First-principles data

Be-Ge co-doped wurtzite AlN with 12.5% Be and 12.5% Ge on the cation sites (stress-free, one quasi-random Al36Be6Ge6N48 cell, uniform polarization reversal through the layered hexagonal structure) was studied in LDA (remark: the same calculation in r2SCAN+rVV10 missed its lab check; real films switch at far lower fields), where its Ec (intrinsic, max. path slope, forward) equals 29.8 MV/cm and its intrinsic switching field from the maximum slope of the energy path, backward equals 29.6 MV/cm.

Within r²SCAN, HfO2:La (Pca2₁, 6.25% cation-site substitution, 1.56% of O sites vacant for charge balance) ((111) film at +1% biaxial strain, one quasi-random Hf30La2O63 cell, uniform polarization reversal with the polar and spacer layers swapping roles) (remark: the same calculation in r2SCAN+rVV10 missed its lab check; real films switch at far lower fields) is found to have an Ec (intrinsic, max. path slope, forward) of 11.8 MV/cm and an intrinsic switching field from the maximum slope of the energy path, backward of 10.3 MV/cm.

Within LDA, polar orthorhombic Hf0.5Zr0.5O2 (space group Pca2_1) with 6.25% of the cations replaced by Ba and 12.5% by Ta (stress-free, one quasi-random Hf13Zr13Ta4Ba2O64 cell, uniform polarization reversal with oxygen crossing the cation planes, through Pbcm) (remark: the same calculation in r2SCAN+rVV10 missed its lab check; real films switch at far lower fields) is found to have an Ec (intrinsic, max. path slope, forward) of 15.0 MV/cm and an intrinsic switching field from the maximum slope of the energy path, backward of 16.4 MV/cm.

polar orthorhombic (space group No. 29) ZrO2 co-substituted with La (6.25% of cation sites) and Sc (6.25% of cation sites) plus compensating O-site vacancies (3.12% of O sites) (stress-free, one quasi-random Zr28La2Sc2O62 cell, uniform polarization reversal with the polar and spacer layers swapping roles) was studied in r2SCAN+rVV10 (remark: this method missed its lab check; a more distorted form of the stress-free polar phase is lower; includes an atom's hop to another site; real films switch at far lower fields), where its Ec (intrinsic, max. path slope, forward) equals 6.3 MV/cm and its intrinsic switching field from the maximum slope of the energy path, backward equals 5.6 MV/cm.

Within GGA-PBEsol, HfO2 (Pca2₁) doped with Ti at 12.5% of the cation sublattice ((111) film at -2% biaxial strain, one quasi-random Hf28Ti4O64 cell, uniform polarization reversal with oxygen crossing the cation planes, through Pbcm) (remark: the same calculation in r2SCAN+rVV10 missed its lab check; real films switch at far lower fields) is found to have an Ec (intrinsic, max. path slope, forward) of 15.2 MV/cm and an intrinsic switching field from the maximum slope of the energy path, backward of 14.6 MV/cm.

Within r2SCAN+rVV10, polar orthorhombic (Pca21) ZrO2 with Sc on 3.12% of the cation sites and H on 1.56% of the anion sites (stress-free, one quasi-random Zr31ScO63H cell, uniform polarization reversal with oxygen crossing the cation planes, through Pbcm) (remark: this method missed its lab check; real films switch at far lower fields) is found to have an Ec (intrinsic, max. path slope, forward) of 13.4 MV/cm and an intrinsic switching field from the maximum slope of the energy path, backward of 13.4 MV/cm.

polar orthorhombic (Pca21) Hf0.25Zr0.75O2 with Ga on 6.25% of the cation sites and compensating vacancies on 1.56% of the O sites (stress-free, one quasi-random Zr23Hf7Ga2O63 cell, uniform polarization reversal with the polar and spacer layers swapping roles) was studied in r²SCAN (remark: the same calculation in r2SCAN+rVV10 missed its lab check; real films switch at far lower fields), where its Ec (intrinsic, max. path slope, forward) equals 6.1 MV/cm and its intrinsic switching field from the maximum slope of the energy path, backward equals 4.0 MV/cm.

polar orthorhombic (Pca21) Hf0.5Zr0.5O2 ((011) film at +1% biaxial strain, one quasi-random Hf16Zr16O64 cell, uniform polarization reversal through the tetragonal structure) was studied in LDA (remark: the same calculation in r2SCAN+rVV10 missed its lab check; real films switch at far lower fields), where its Ec (intrinsic, max. path slope, forward) equals 14.5 MV/cm and its intrinsic switching field from the maximum slope of the energy path, backward equals 14.5 MV/cm.

the polar Pca2₁ phase of ZrO2 with 6.25 cat.% Al and compensating vacancies on 1.56% of O sites, the Al filling adjacent cation planes perpendicular to b in turn (stress-free, Zr30Al2O63 cell, uniform polarization reversal with oxygen crossing the cation planes, through Pbcm) was studied in GGA-PBEsol (remark: the same calculation in r2SCAN+rVV10 missed its lab check; real films switch at far lower fields), where its Ec (intrinsic, max. path slope, forward) equals 14.0 MV/cm and its intrinsic switching field from the maximum slope of the energy path, backward equals 15.9 MV/cm.

wurtzite Zn0.67Mg0.33O with Na on 8.33% of the cation sites and compensating vacancies on 4.17% of the O sites (stress-free, one quasi-random Zn28Mg16Na4O46 cell, uniform polarization reversal through the layered hexagonal structure) was studied in LDA (remark: the same calculation in r2SCAN+rVV10 missed its lab check; real films switch at far lower fields), where its Ec (intrinsic, max. path slope, forward) equals 10.9 MV/cm and its intrinsic switching field from the maximum slope of the energy path, backward equals 10.8 MV/cm.

Within LDA, HfO2:Sc (Pca2₁, 12.5% cation-site substitution, 3.12% of O sites vacant for charge balance) ((001) film at 0% biaxial strain, one quasi-random Hf28Sc4O62 cell, uniform polarization reversal through the tetragonal structure) (remark: the same calculation in r2SCAN+rVV10 missed its lab check; the tetragonal structure is distorted; real films switch at far lower fields) is found to have an Ec (intrinsic, max. path slope, forward) of 13.2 MV/cm and an intrinsic switching field from the maximum slope of the energy path, backward of 10.7 MV/cm.

polar orthorhombic (Pca21) HfO2 with Sr on 3.12% of the cation sites and Nb on 6.25% of the cation sites (stress-free, one quasi-random Hf29Nb2SrO64 cell, uniform polarization reversal with the polar and spacer layers swapping roles) was studied in r²SCAN (remark: the same calculation in r2SCAN+rVV10 missed its lab check; another path to the same state is lower; real films switch at far lower fields), where its Ec (intrinsic, max. path slope, forward) equals 11.5 MV/cm and its intrinsic switching field from the maximum slope of the energy path, backward equals 15.3 MV/cm.

Within r²SCAN, polar orthorhombic (Pca21) ZrO2 with Ga on 6.25% of the cation sites and compensating vacancies on 1.56% of the O sites ((001) film at -3% biaxial strain, one quasi-random Zr30Ga2O63 cell, uniform polarization reversal with the polar and spacer layers swapping roles) (remark: the same calculation in r2SCAN+rVV10 missed its lab check; real films switch at far lower fields) is found to have an Ec (intrinsic, max. path slope, forward) of 8.6 MV/cm and an intrinsic switching field from the maximum slope of the energy path, backward of 5.0 MV/cm.

w-AlN with 6.25% Si and 2.08% compensating vacancies on the cation sublattice ((0001) film at 0% biaxial strain, one quasi-random Al44Si3N48 cell, uniform polarization reversal through the layered hexagonal structure) was studied in GGA-PBEsol (remark: the same calculation in r2SCAN+rVV10 missed its lab check; real films switch at far lower fields), where its Ec (intrinsic, max. path slope, forward) equals 33.9 MV/cm and its intrinsic switching field from the maximum slope of the energy path, backward equals 33.9 MV/cm.

Within LDA, HfO2:Ho (Pca2₁, 12.5% cation-site substitution, 3.12% of O sites vacant for charge balance) (stress-free, one quasi-random Hf28Ho4O62 cell, uniform polarization reversal through the tetragonal structure) (remark: the same calculation in r2SCAN+rVV10 missed its lab check; real films switch at far lower fields) is found to have an Ec (intrinsic, max. path slope, forward) of 7.9 MV/cm and an intrinsic switching field from the maximum slope of the energy path, backward of 5.4 MV/cm.

polar o-Hf0.5Zr0.5O2 co-doped with cation-site Al (3.12%) and anion-site H (1.56%) (stress-free, one quasi-random Zr16Hf15AlO63H cell, uniform polarization reversal with oxygen crossing the cation planes, through Pbcm) was studied in r²SCAN (remark: the same calculation in r2SCAN+rVV10 missed its lab check; real films switch at far lower fields), where its Ec (intrinsic, max. path slope, forward) equals 16.8 MV/cm and its intrinsic switching field from the maximum slope of the energy path, backward equals 14.3 MV/cm.

layer-ordered wurtzite AlN with Y on 25% of cation sites, filling one basal plane after the next adjacent one (stress-free, Al36Y12N48 cell, uniform polarization reversal through the layered hexagonal structure) was studied in r2SCAN+rVV10 (remark: this method missed its lab check; real films switch at far lower fields), where its Ec (intrinsic, max. path slope, forward) equals 37.1 MV/cm and its intrinsic switching field from the maximum slope of the energy path, backward equals 37.2 MV/cm.

Within r²SCAN, wurtzite Zn0.67Mg0.33O with Li on 4.17% of the cation sites and compensating vacancies on 2.08% of the O sites (stress-free, one quasi-random Zn30Mg16Li2O47 cell, uniform polarization reversal through the layered hexagonal structure) (remark: the same calculation in r2SCAN+rVV10 missed its lab check; real films switch at far lower fields) is found to have an Ec (intrinsic, max. path slope, forward) of 11.2 MV/cm and an intrinsic switching field from the maximum slope of the energy path, backward of 10.5 MV/cm.